ZrAlNi6 (P4/mmm) was studied in DFT (r2SCAN), where its formation energy equals -0.40 eV per atom.

Within PET-MAD-S 1.6 (machine-learned potential), Ga2ZnAg2S5 (Cm, no. 8) is found to have a formation energy of -0.70 eV per atom.